First-principles data

formula & space group & method & average DOS within approximately ±0.4 eV of the Fermi level [states/eV per atom] \\
\hline
In$_3$CuAu$_2$ & P-3m1 & DFT (PBE) & 0.416 \\